With rev-vdW-DF2, we obtain for PdLaGe2Si (I4mm) a minimum optical phonon frequency ω_min at the Γ point (imaginary modes negative) of 89.66 cm⁻¹.
With PBEsol, we obtain for Cu2ZrS3 (C2/m) a minimum optical phonon frequency ω_min at the Γ point (imaginary modes negative) of 23.86 cm⁻¹.